Relaxed structures from a DFT study of these cases:
- H2 adsorbed on amorphous MoO3 with 4.1 OH per nm² (a model of molybdenum's native oxide), carrying the product of O-H* + Ru(EtCp)(dmpd) → O-Ru(EtCp)* + Hdmpd
- the reaction Ru(EtCp)* + H2 → RuH(EtCp)* + H* (with that H on an atom that held the fragment) on amorphous MoO3 with 4.1 OH per nm² (a model of molybdenum's native oxide), carrying the product of O-H* + Ru(EtCp)(dmpd) → O-Ru(EtCp)* + Hdmpd
- the reaction Ru(EtCp)* + H2 → RuH* + EtCpH on amorphous MoO3 with 4.1 OH per nm² (a model of molybdenum's native oxide), carrying the product of O-H* + Ru(EtCp)(dmpd) → O-Ru(EtCp)* + Hdmpd

They can include metastable forms and reference structures, such as a clean host or a free molecule. Learned potentials proposed many of the starting structures, and made any amorphous part.

A slab (C7H14Mo24O75Ru), relaxed in r2SCAN+rVV10 with the first 43 atoms held:
121
Lattice="13 0 0 -6.5 11.2583 0 0 0 30" pbc="T T F"
O -2.151 4.494 6
O -0.95 9.185 7.229
O 8.567 1.091 7.396
Mo -2.117 4.834 7.626
O -1.539 6.527 7.747
O 6.435 5.624 7.984
O 9.152 5.327 8.115
O -0.499 4.087 8.322
O 10.257 3.019 8.43
O 5.813 8.746 8.506
O 2.169 2.164 8.592
O 3.189 4.625 8.637
Mo -1.074 8.255 8.609
O 0.763 7.199 8.722
Mo 8.963 1.84 8.828
O 2.924 8.847 8.979
O 7.749 3.328 9.081
Mo 7.602 5.463 9.164
O -2.623 8.65 9.317
O 4.824 2.537 9.488
Mo 2.947 3.269 9.6
O 0.022 9.267 9.84
O 9.829 0.616 9.915
O -0.38 1.605 9.937
O 7.693 7.056 9.885
Mo 1.635 8.255 9.87
Mo -0.291 3.282 9.985
O -5.095 9.765 10.029
O 7.378 1.193 10.089
Mo 6.277 8.704 10.109
O -2.503 11.09 10.23
Mo 6.331 2.698 10.397
O 1.331 3.843 10.587
O 6.424 4.612 10.554
O -1.199 6.78 10.633
O 5.244 7.024 10.683
O 5.21 9.742 10.908
Mo -3.538 9.984 10.949
O 9.081 5.018 10.977
O -1.529 3.874 11.064
O 2.178 7.141 11.236
O 3.85 4.557 11.278
O 2.118 9.838 11.312
O 3.045 2.059 11.45
Mo 9.024 0.246 11.621
O 9.111 2.458 11.719
Mo 4.911 5.759 11.888
O -2.699 8.588 11.98
O 5.979 2.435 12.052
Mo 9.701 4.047 12.27
Mo -1.482 7.249 12.255
O -4.084 10.914 12.336
O 7.131 8.302 12.358
O 10.331 0.179 12.649
O 0.162 7.775 12.741
O 7.573 0.527 12.857
O -2.069 5.73 12.974
Mo 2.849 1.742 13.15
O 0.938 2.207 13.132
O 6.13 5.152 13.067
O 3.901 6.659 13.102
Mo 1.977 7.049 13.215
O 4.569 0.735 13.621
O 11.155 3.064 13.571
O 8.671 4.408 13.634
O 3.456 3.142 13.849
O 1.419 5.579 13.822
Mo 6.323 1.163 14.015
Mo 7.086 8.386 14.091
Mo -0.494 2.17 14.284
O -1.876 8.013 14.432
O 2.148 8.177 14.489
O 12.059 0.534 14.576
O 6.617 2.801 14.649
H -1.745 5.424 14.736
O -4.505 9.193 14.744
O 5.622 9.164 14.701
O 7.233 6.736 14.838
O 2.19 0.801 14.874
Mo 6.744 4.772 14.902
H -2.199 10.758 14.899
H 2.784 9.553 15.074
O 6.582 0.17 15.346
O 3.24 10.374 15.402
O -1.683 5.323 15.709
O 5.35 4.927 15.783
H 8.476 6.941 15.842
O -2.434 10.395 15.782
O -0.123 2.759 15.905
Mo -2.451 8.399 16.013
Mo 4.876 10.397 16.227
O 8.094 4.605 16.294
O -3.673 6.954 16.351
Mo -4.34 11.08 16.37
O -6.046 10.66 16.585
Mo 9.87 4.732 16.735
O 10.291 3.016 16.816
O -1.191 8.077 17.059
O 11.235 0.624 17.171
O 4.788 9.153 17.358
O -3.784 9.364 17.386
O 2.528 0.928 17.586
Ru -0.971 2.375 17.743
H -4.501 8.813 17.717
O -2.916 5.242 18.333
H 1.656 3.132 18.566
C 0.692 2.889 18.987
H 9.301 1.034 19.067
H -0.393 4.862 19.082
H 0.816 0.668 19.226
C 0.245 1.576 19.33
C -0.381 3.798 19.265
H 4.842 10.907 19.646
C 11.899 1.674 19.839
C -1.476 3.039 19.783
H 10.548 3.442 20.004
C 9.549 0.766 20.095
C 11.045 0.517 20.239
H 2.491 11.124 20.352
H 9.208 1.566 20.753
H 11.291 0.274 21.28

A slab (C7H16Mo24O75Ru), relaxed in r2SCAN+rVV10 with the first 43 atoms held:
123
Lattice="13 0 0 -6.5 11.2583 0 0 0 30" pbc="T T F"
O -2.151 4.494 6
O -0.95 9.185 7.229
O 8.567 1.091 7.396
Mo -2.117 4.834 7.626
O -1.539 6.527 7.747
O 6.435 5.624 7.984
O 9.152 5.327 8.115
O -0.499 4.087 8.322
O 10.257 3.019 8.43
O 5.813 8.746 8.506
O 2.169 2.164 8.592
O 3.189 4.625 8.637
Mo -1.074 8.255 8.609
O 0.763 7.199 8.722
Mo 8.963 1.84 8.828
O 2.924 8.847 8.979
O 7.749 3.328 9.081
Mo 7.602 5.463 9.164
O -2.623 8.65 9.317
O 4.824 2.537 9.488
Mo 2.947 3.269 9.6
O 0.022 9.267 9.84
O 9.829 0.616 9.915
O -0.38 1.605 9.937
O 7.693 7.056 9.885
Mo 1.635 8.255 9.87
Mo -0.291 3.282 9.985
O -5.095 9.765 10.029
O 7.378 1.193 10.089
Mo 6.277 8.704 10.109
O -2.503 11.09 10.23
Mo 6.331 2.698 10.397
O 1.331 3.843 10.587
O 6.424 4.612 10.554
O -1.199 6.78 10.633
O 5.244 7.024 10.683
O 5.21 9.742 10.908
Mo -3.538 9.984 10.949
O 9.081 5.018 10.977
O -1.529 3.874 11.064
O 2.178 7.141 11.236
O 3.85 4.557 11.278
O 2.118 9.838 11.312
O 3.045 2.059 11.45
Mo 9.025 0.246 11.622
O 9.113 2.458 11.718
Mo 4.911 5.759 11.888
O -2.7 8.587 11.981
O 5.98 2.435 12.052
Mo 9.702 4.046 12.269
Mo -1.481 7.25 12.255
O -4.084 10.914 12.336
O 7.134 8.302 12.356
O 10.332 0.178 12.648
O 0.163 7.781 12.738
O 7.575 0.528 12.858
O -2.068 5.731 12.975
O 0.939 2.205 13.133
O 6.129 5.153 13.069
O 3.896 6.654 13.103
Mo 2.851 1.743 13.151
Mo 1.971 7.041 13.213
O 4.571 0.736 13.621
O 11.156 3.062 13.57
O 8.672 4.407 13.633
O 3.459 3.144 13.847
O 1.402 5.567 13.8
Mo 6.324 1.164 14.015
Mo 7.091 8.385 14.089
Mo -0.495 2.166 14.284
O -1.87 8.015 14.432
O 2.14 8.154 14.5
O 12.057 0.531 14.575
O 6.617 2.803 14.649
H -1.737 5.422 14.736
O -4.5 9.195 14.741
O 5.627 9.16 14.7
O 7.242 6.735 14.835
O 2.194 0.803 14.877
Mo 6.749 4.772 14.903
H -2.196 10.76 14.901
H 2.785 9.536 15.081
O 6.583 0.171 15.346
O 3.242 10.359 15.402
O -1.673 5.318 15.708
O 5.359 4.93 15.79
H 8.485 6.938 15.837
O -2.432 10.397 15.784
O -0.124 2.755 15.905
Mo -2.445 8.4 16.013
Mo 4.877 10.39 16.228
O 8.102 4.604 16.292
O -3.664 6.951 16.347
H 1.927 4.652 16.429
Mo -4.339 11.079 16.371
H 2.644 4.673 16.628
O -6.045 10.658 16.582
Mo 9.878 4.731 16.734
O 10.296 3.014 16.82
O -1.186 8.078 17.059
O 11.232 0.617 17.171
O 4.794 9.146 17.359
O -3.784 9.361 17.384
O 2.527 0.924 17.59
Ru -0.967 2.367 17.744
H -4.5 8.809 17.714
O -2.907 5.243 18.331
H 1.666 3.097 18.572
C 0.7 2.866 18.993
H 9.289 1.044 19.05
H -0.363 4.852 19.072
H 0.795 0.644 19.236
C 0.235 1.56 19.337
C -0.363 3.789 19.265
H 4.813 10.91 19.665
C 11.888 1.674 19.842
C -1.469 3.045 19.781
H 10.559 3.46 19.995
C 9.527 0.792 20.085
C 11.019 0.531 20.245
H 2.458 11.162 20.355
H 9.189 1.609 20.725
H 11.253 0.297 21.291

A slab (C7H16Mo24O75Ru), relaxed in r2SCAN+rVV10 with the first 43 atoms held:
123
Lattice="13 0 0 -6.5 11.2583 0 0 0 30" pbc="T T F"
O -2.151 4.494 6
O -0.95 9.185 7.229
O 8.567 1.091 7.396
Mo -2.117 4.834 7.626
O -1.539 6.527 7.747
O 6.435 5.624 7.984
O 9.152 5.327 8.115
O -0.499 4.087 8.322
O 10.257 3.019 8.43
O 5.813 8.746 8.506
O 2.169 2.164 8.592
O 3.189 4.625 8.637
Mo -1.074 8.255 8.609
O 0.763 7.199 8.722
Mo 8.963 1.84 8.828
O 2.924 8.847 8.979
O 7.749 3.328 9.081
Mo 7.602 5.463 9.164
O -2.623 8.65 9.317
O 4.824 2.537 9.488
Mo 2.947 3.269 9.6
O 0.022 9.267 9.84
O 9.829 0.616 9.915
O -0.38 1.605 9.937
O 7.693 7.056 9.885
Mo 1.635 8.255 9.87
Mo -0.291 3.282 9.985
O -5.095 9.765 10.029
O 7.378 1.193 10.089
Mo 6.277 8.704 10.109
O -2.503 11.09 10.23
Mo 6.331 2.698 10.397
O 1.331 3.843 10.587
O 6.424 4.612 10.554
O -1.199 6.78 10.633
O 5.244 7.024 10.683
O 5.21 9.742 10.908
Mo -3.538 9.984 10.949
O 9.081 5.018 10.977
O -1.529 3.874 11.064
O 2.178 7.141 11.236
O 3.85 4.557 11.278
O 2.118 9.838 11.312
O 3.043 2.06 11.449
Mo 9.027 0.245 11.623
O 9.115 2.458 11.718
Mo 4.912 5.758 11.888
O -2.7 8.587 11.98
O 5.979 2.435 12.053
Mo 9.701 4.047 12.27
Mo -1.482 7.249 12.255
O -4.085 10.913 12.336
O 7.119 8.305 12.368
O 10.332 0.174 12.652
O 0.162 7.777 12.741
O 7.575 0.529 12.852
O -2.068 5.729 12.975
Mo 2.846 1.741 13.148
O 0.933 2.199 13.131
O 6.126 5.147 13.071
O 3.903 6.662 13.101
Mo 1.98 7.059 13.216
O 4.566 0.737 13.616
O 11.153 3.063 13.572
O 8.668 4.406 13.632
O 3.448 3.142 13.849
O 1.422 5.595 13.837
Mo 6.321 1.16 14.01
Mo 7.079 8.387 14.101
Mo -0.497 2.171 14.287
O -1.876 8.011 14.43
O 2.156 8.198 14.479
O 12.053 0.539 14.594
O 6.62 2.794 14.653
H -1.742 5.423 14.739
O -4.508 9.191 14.75
O 5.622 9.17 14.72
O 7.226 6.734 14.843
O 2.19 0.797 14.874
Mo 6.746 4.767 14.905
H -2.197 10.754 14.893
H 2.791 9.568 15.095
O 6.579 0.155 15.331
O 3.245 10.384 15.436
O -1.679 5.323 15.712
O 5.355 4.914 15.792
H 8.476 6.938 15.842
O -2.432 10.392 15.777
O -0.119 2.771 15.903
Mo -2.449 8.397 16.011
O 8.103 4.604 16.29
O -3.672 6.953 16.349
Mo 4.884 10.403 16.256
Mo -4.333 11.08 16.371
O -6.039 10.666 16.597
Mo 9.875 4.732 16.74
O 10.299 3.016 16.83
O -1.189 8.073 17.056
O 11.246 0.626 17.209
H 7.782 1.938 17.375
O 4.799 9.153 17.38
O -3.777 9.365 17.388
O 2.548 0.931 17.58
H 7.12 1.928 17.714
Ru -0.948 2.387 17.746
H -4.494 8.816 17.721
O -2.919 5.25 18.336
H 1.68 3.195 18.494
C 0.73 2.952 18.943
H -0.38 4.914 19.009
H 0.892 0.741 19.246
H 9.373 0.992 19.171
C -0.352 3.854 19.214
C 0.309 1.643 19.334
C -1.425 3.092 19.777
H 4.957 10.952 19.76
C 11.974 1.736 19.869
H 10.598 3.487 20.008
C 9.65 0.789 20.206
C 11.153 0.578 20.327
H 2.616 11.154 20.529
H 9.307 1.621 20.823
H 11.427 0.38 21.37

A slab (C7H14Mo24O75Ru), relaxed in r2SCAN+rVV10 with the first 43 atoms held:
121
Lattice="13 0 0 -6.5 11.2583 0 0 0 30" pbc="T T F"
O -2.151 4.494 6
O -0.95 9.185 7.229
O 8.567 1.091 7.396
Mo -2.117 4.834 7.626
O -1.539 6.527 7.747
O 6.435 5.624 7.984
O 9.152 5.327 8.115
O -0.499 4.087 8.322
O 10.257 3.019 8.43
O 5.813 8.746 8.506
O 2.169 2.164 8.592
O 3.189 4.625 8.637
Mo -1.074 8.255 8.609
O 0.763 7.199 8.722
Mo 8.963 1.84 8.828
O 2.924 8.847 8.979
O 7.749 3.328 9.081
Mo 7.602 5.463 9.164
O -2.623 8.65 9.317
O 4.824 2.537 9.488
Mo 2.947 3.269 9.6
O 0.022 9.267 9.84
O 9.829 0.616 9.915
O -0.38 1.605 9.937
O 7.693 7.056 9.885
Mo 1.635 8.255 9.87
Mo -0.291 3.282 9.985
O -5.095 9.765 10.029
O 7.378 1.193 10.089
Mo 6.277 8.704 10.109
O -2.503 11.09 10.23
Mo 6.331 2.698 10.397
O 1.331 3.843 10.587
O 6.424 4.612 10.554
O -1.199 6.78 10.633
O 5.244 7.024 10.683
O 5.21 9.742 10.908
Mo -3.538 9.984 10.949
O 9.081 5.018 10.977
O -1.529 3.874 11.064
O 2.178 7.141 11.236
O 3.85 4.557 11.278
O 2.118 9.838 11.312
O 3.045 2.059 11.449
Mo 9.024 0.246 11.621
O 9.112 2.458 11.719
Mo 4.912 5.759 11.888
O -2.699 8.588 11.98
O 5.98 2.435 12.052
Mo 9.701 4.046 12.27
Mo -1.482 7.249 12.255
O -4.084 10.914 12.336
O 7.129 8.303 12.359
O 10.331 0.179 12.648
O 0.162 7.776 12.741
O 7.574 0.527 12.857
O -2.069 5.73 12.974
Mo 2.849 1.742 13.15
O 0.939 2.206 13.132
O 6.13 5.151 13.068
O 3.901 6.659 13.101
Mo 1.977 7.051 13.215
O 4.57 0.735 13.62
O 11.155 3.063 13.571
O 8.672 4.407 13.634
O 3.457 3.142 13.849
O 1.419 5.582 13.824
Mo 6.323 1.163 14.015
Mo 7.085 8.387 14.093
Mo -0.494 2.169 14.284
O -1.875 8.013 14.431
O 2.149 8.18 14.487
O 12.059 0.533 14.575
O 6.615 2.802 14.65
H -1.746 5.424 14.734
O -4.505 9.193 14.744
O 5.622 9.164 14.704
O 7.232 6.736 14.838
O 2.193 0.802 14.876
Mo 6.743 4.772 14.903
H -2.197 10.757 14.899
H 2.786 9.555 15.078
O 6.582 0.17 15.346
O 3.242 10.375 15.407
O -1.683 5.322 15.707
O 5.35 4.927 15.786
H 8.476 6.94 15.84
O -2.433 10.394 15.782
O -0.123 2.757 15.905
Mo -2.45 8.398 16.012
Mo 4.878 10.398 16.231
O 8.094 4.605 16.294
O -3.673 6.953 16.349
Mo -4.339 11.079 16.371
O -6.045 10.66 16.585
Mo 9.87 4.733 16.734
O 10.292 3.017 16.82
O -1.191 8.075 17.058
O 11.239 0.627 17.173
O 4.791 9.156 17.364
O -3.783 9.363 17.386
O 2.53 0.926 17.588
Ru -0.969 2.379 17.746
H -4.501 8.812 17.717
O -2.914 5.245 18.331
H 1.666 3.115 18.565
C 0.701 2.883 18.987
H 9.294 1.061 19.061
H -0.365 4.866 19.077
H 0.802 0.661 19.229
C 0.24 1.575 19.332
C -0.363 3.803 19.265
H 4.82 10.923 19.66
C 11.894 1.687 19.842
C -1.466 3.056 19.785
H 10.563 3.47 20.005
C 9.536 0.802 20.093
C 11.029 0.541 20.246
H 2.468 11.17 20.359
H 9.201 1.615 20.74
H 11.268 0.303 21.29

A slab (C7H16Mo24O75Ru, net moment 2 μB), relaxed in r2SCAN+rVV10 with the first 43 atoms held:
123
Lattice="13 0 0 -6.5 11.2583 0 0 0 30" pbc="T T F"
O -2.151 4.494 6
O -0.95 9.185 7.229
O 8.567 1.091 7.396
Mo -2.117 4.834 7.626
O -1.539 6.527 7.747
O 6.435 5.624 7.984
O 9.152 5.327 8.115
O -0.499 4.087 8.322
O 10.257 3.019 8.43
O 5.813 8.746 8.506
O 2.169 2.164 8.592
O 3.189 4.625 8.637
Mo -1.074 8.255 8.609
O 0.763 7.199 8.722
Mo 8.963 1.84 8.828
O 2.924 8.847 8.979
O 7.749 3.328 9.081
Mo 7.602 5.463 9.164
O -2.623 8.65 9.317
O 4.824 2.537 9.488
Mo 2.947 3.269 9.6
O 0.022 9.267 9.84
O 9.829 0.616 9.915
O -0.38 1.605 9.937
O 7.693 7.056 9.885
Mo 1.635 8.255 9.87
Mo -0.291 3.282 9.985
O -5.095 9.765 10.029
O 7.378 1.193 10.089
Mo 6.277 8.704 10.109
O -2.503 11.09 10.23
Mo 6.331 2.698 10.397
O 1.331 3.843 10.587
O 6.424 4.612 10.554
O -1.199 6.78 10.633
O 5.244 7.024 10.683
O 5.21 9.742 10.908
Mo -3.538 9.984 10.949
O 9.081 5.018 10.977
O -1.529 3.874 11.064
O 2.178 7.141 11.236
O 3.85 4.557 11.278
O 2.118 9.838 11.312
O 3.038 2.06 11.445
Mo 9.03 0.244 11.624
O 9.105 2.455 11.704
Mo 4.907 5.762 11.888
O -2.704 8.581 11.981
O 5.982 2.44 12.054
Mo 9.7 4.038 12.267
Mo -1.487 7.238 12.256
O -4.078 10.918 12.338
O 7.135 8.336 12.362
O 10.324 0.172 12.669
O 0.149 7.781 12.742
O 7.578 0.533 12.854
O -2.059 5.709 12.978
Mo 2.86 1.755 13.149
O 6.136 5.153 13.059
O 3.914 6.673 13.101
O 0.959 2.226 13.184
Mo 2.001 7.138 13.222
O 4.585 0.733 13.602
O 11.124 2.993 13.551
O 8.671 4.397 13.634
O 3.493 3.153 13.832
Mo 6.329 1.174 14.008
O 1.458 5.734 13.988
Mo 7.082 8.396 14.095
Mo -0.511 2.141 14.299
O -1.9 7.974 14.427
O 2.211 8.384 14.359
O 12.115 0.489 14.6
O 6.612 2.815 14.652
O 5.588 9.114 14.72
H -1.795 5.417 14.761
O 7.266 6.735 14.813
O -4.543 9.233 14.783
H -2.156 10.709 14.848
O 2.26 0.828 14.891
Mo 6.742 4.781 14.889
H 2.916 9.793 15.158
O 6.594 0.188 15.342
O -1.731 5.309 15.734
O -2.373 10.36 15.741
O 3.313 10.473 15.738
O 5.349 4.958 15.768
H 8.464 6.95 15.817
O -0.242 2.779 15.904
Mo -2.442 8.38 16.014
O 8.079 4.627 16.31
Mo 5.096 10.304 16.326
O -3.701 6.972 16.357
Mo -4.218 11.133 16.4
O -5.936 10.864 16.733
Mo 9.828 4.781 16.796
H 10.257 0.997 17.009
O 10.222 3.049 16.963
O -1.18 8.023 17.049
O 11.165 0.757 17.258
O -3.735 9.383 17.39
H 1.771 3.21 17.493
O 5.109 9.13 17.519
O 2.829 0.957 17.572
H -4.474 8.861 17.722
Ru -1.009 2.584 17.904
H 0.076 5.26 17.988
C 1.041 3.246 18.287
O -2.995 5.355 18.375
C 0.119 4.322 18.521
H 10.934 2.207 18.983
H 1.291 1.24 19.195
C 0.767 2.179 19.172
C -0.734 3.9 19.57
H 11.457 0.046 19.983
C -0.341 2.562 19.984
H -1.561 4.461 19.976
H 6.547 11.124 20.724
C 12.047 0.276 20.872
C -0.909 1.779 21.121
H 11.092 2.161 21.35
H 5.102 11.02 21.723
H -0.287 1.996 21.998

A slab (C7H16Mo24O75Ru), relaxed in r2SCAN+rVV10 with the first 43 atoms held:
123
Lattice="13 0 0 -6.5 11.2583 0 0 0 30" pbc="T T F"
O -2.151 4.494 6
O -0.95 9.185 7.229
O 8.567 1.091 7.396
Mo -2.117 4.834 7.626
O -1.539 6.527 7.747
O 6.435 5.624 7.984
O 9.152 5.327 8.115
O -0.499 4.087 8.322
O 10.257 3.019 8.43
O 5.813 8.746 8.506
O 2.169 2.164 8.592
O 3.189 4.625 8.637
Mo -1.074 8.255 8.609
O 0.763 7.199 8.722
Mo 8.963 1.84 8.828
O 2.924 8.847 8.979
O 7.749 3.328 9.081
Mo 7.602 5.463 9.164
O -2.623 8.65 9.317
O 4.824 2.537 9.488
Mo 2.947 3.269 9.6
O 0.022 9.267 9.84
O 9.829 0.616 9.915
O -0.38 1.605 9.937
O 7.693 7.056 9.885
Mo 1.635 8.255 9.87
Mo -0.291 3.282 9.985
O -5.095 9.765 10.029
O 7.378 1.193 10.089
Mo 6.277 8.704 10.109
O -2.503 11.09 10.23
Mo 6.331 2.698 10.397
O 1.331 3.843 10.587
O 6.424 4.612 10.554
O -1.199 6.78 10.633
O 5.244 7.024 10.683
O 5.21 9.742 10.908
Mo -3.538 9.984 10.949
O 9.081 5.018 10.977
O -1.529 3.874 11.064
O 2.178 7.141 11.236
O 3.85 4.557 11.278
O 2.118 9.838 11.312
O 3.045 2.059 11.449
Mo 9.023 0.246 11.621
O 9.112 2.458 11.718
Mo 4.911 5.759 11.888
O -2.7 8.588 11.98
O 5.979 2.434 12.052
Mo 9.7 4.046 12.27
Mo -1.482 7.248 12.255
O -4.085 10.914 12.337
O 7.125 8.304 12.363
O 10.33 0.179 12.649
O 0.162 7.776 12.741
O 7.574 0.527 12.857
O -2.068 5.729 12.974
Mo 2.848 1.74 13.149
O 0.936 2.201 13.13
O 6.128 5.151 13.069
O 3.901 6.66 13.101
Mo 1.978 7.054 13.215
O 4.568 0.734 13.619
O 11.154 3.062 13.57
O 8.671 4.407 13.633
O 3.452 3.141 13.849
O 1.42 5.586 13.829
Mo 6.322 1.162 14.015
Mo 7.083 8.387 14.096
Mo -0.495 2.17 14.284
O -1.876 8.01 14.431
O 2.152 8.186 14.485
O 12.056 0.537 14.586
O 6.614 2.8 14.649
H -1.746 5.424 14.736
O -4.506 9.192 14.747
O 5.623 9.167 14.711
O 7.23 6.735 14.841
O 2.192 0.798 14.875
Mo 6.742 4.771 14.904
H -2.197 10.753 14.897
H 2.79 9.559 15.085
O 6.58 0.169 15.345
O 3.244 10.377 15.42
O -1.684 5.322 15.709
O 5.35 4.924 15.789
H 8.475 6.938 15.841
O -2.432 10.391 15.781
O -0.119 2.768 15.9
Mo -2.451 8.395 16.013
Mo 4.881 10.399 16.243
O 8.096 4.6 16.293
O -3.674 6.951 16.35
Mo -4.336 11.078 16.371
O -6.042 10.661 16.59
Mo 9.87 4.729 16.736
O 10.297 3.015 16.822
O -1.191 8.071 17.058
O 11.242 0.625 17.191
O 4.794 9.152 17.371
O -3.781 9.362 17.387
O 2.539 0.926 17.585
Ru -0.956 2.382 17.74
H -4.499 8.812 17.718
O -2.92 5.244 18.334
H 1.676 3.15 18.53
C 0.716 2.914 18.963
H -0.369 4.889 19.034
H 9.329 1.031 19.109
H 0.842 0.697 19.236
C -0.355 3.828 19.234
C 0.272 1.607 19.331
H 4.881 10.939 19.714
C -1.445 3.076 19.775
C 11.931 1.712 19.851
H 10.581 3.482 19.997
C 9.586 0.803 20.144
C 11.084 0.564 20.284
H 2.533 11.171 20.441
H 9.248 1.628 20.773
H 11.339 0.352 21.331
H 0.894 2.527 22.455
H 0.32 2.988 22.548

A slab (C7H16Mo24O75Ru), relaxed in r2SCAN+rVV10 with the first 43 atoms held:
123
Lattice="13 0 0 -6.5 11.2583 0 0 0 30" pbc="T T F"
O -2.151 4.494 6
O -0.95 9.185 7.229
O 8.567 1.091 7.396
Mo -2.117 4.834 7.626
O -1.539 6.527 7.747
O 6.435 5.624 7.984
O 9.152 5.327 8.115
O -0.499 4.087 8.322
O 10.257 3.019 8.43
O 5.813 8.746 8.506
O 2.169 2.164 8.592
O 3.189 4.625 8.637
Mo -1.074 8.255 8.609
O 0.763 7.199 8.722
Mo 8.963 1.84 8.828
O 2.924 8.847 8.979
O 7.749 3.328 9.081
Mo 7.602 5.463 9.164
O -2.623 8.65 9.317
O 4.824 2.537 9.488
Mo 2.947 3.269 9.6
O 0.022 9.267 9.84
O 9.829 0.616 9.915
O -0.38 1.605 9.937
O 7.693 7.056 9.885
Mo 1.635 8.255 9.87
Mo -0.291 3.282 9.985
O -5.095 9.765 10.029
O 7.378 1.193 10.089
Mo 6.277 8.704 10.109
O -2.503 11.09 10.23
Mo 6.331 2.698 10.397
O 1.331 3.843 10.587
O 6.424 4.612 10.554
O -1.199 6.78 10.633
O 5.244 7.024 10.683
O 5.21 9.742 10.908
Mo -3.538 9.984 10.949
O 9.081 5.018 10.977
O -1.529 3.874 11.064
O 2.178 7.141 11.236
O 3.85 4.557 11.278
O 2.118 9.838 11.312
O 3.044 2.06 11.449
Mo 9.024 0.246 11.621
O 9.113 2.458 11.718
Mo 4.911 5.759 11.888
O -2.7 8.588 11.98
O 5.979 2.435 12.052
Mo 9.701 4.046 12.269
Mo -1.482 7.249 12.255
O -4.085 10.914 12.336
O 7.128 8.304 12.361
O 10.331 0.178 12.649
O 0.162 7.777 12.741
O 7.574 0.527 12.857
O -2.069 5.73 12.974
Mo 2.849 1.741 13.149
O 0.937 2.204 13.132
O 6.128 5.151 13.069
O 3.901 6.661 13.101
Mo 1.978 7.055 13.215
O 4.569 0.735 13.619
O 11.155 3.064 13.572
O 8.669 4.407 13.632
O 3.454 3.142 13.849
O 1.42 5.588 13.83
Mo 6.323 1.163 14.014
Mo 7.085 8.387 14.094
Mo -0.494 2.172 14.286
O -1.875 8.012 14.431
O 2.152 8.188 14.483
O 12.057 0.538 14.585
O 6.616 2.801 14.649
H -1.742 5.423 14.74
O -4.504 9.192 14.747
O 5.624 9.168 14.707
O 7.231 6.736 14.839
O 2.191 0.799 14.873
Mo 6.744 4.771 14.903
H -2.197 10.756 14.897
H 2.789 9.56 15.081
O 6.581 0.169 15.344
O 3.244 10.379 15.415
O -1.681 5.323 15.713
O 5.353 4.924 15.789
H 8.476 6.939 15.842
O -2.432 10.394 15.78
O -0.119 2.765 15.905
Mo -2.45 8.398 16.012
Mo 4.88 10.399 16.239
O 8.1 4.602 16.288
O -3.673 6.953 16.351
Mo -4.336 11.08 16.371
O -6.042 10.663 16.59
Mo 9.873 4.73 16.739
O 10.298 3.016 16.825
O -1.191 8.075 17.059
O 11.239 0.623 17.189
O 4.793 9.15 17.364
O -3.781 9.365 17.387
O 2.538 0.931 17.582
Ru -0.957 2.378 17.744
H -4.5 8.815 17.718
O -2.919 5.247 18.336
H 1.661 3.183 18.535
C 0.705 2.93 18.969
H -0.414 4.886 19.043
H 9.349 0.969 19.119
H 7.476 3.178 19.085
H 0.871 0.715 19.241
C -0.382 3.825 19.241
C 0.284 1.615 19.336
H 7.697 3.833 19.357
H 4.929 10.913 19.703
C -1.46 3.052 19.779
C 11.943 1.695 19.855
H 10.557 3.438 20
C 9.616 0.74 20.152
C 11.118 0.528 20.283
H 2.581 11.097 20.448
H 9.267 1.557 20.786
H 11.382 0.311 21.325
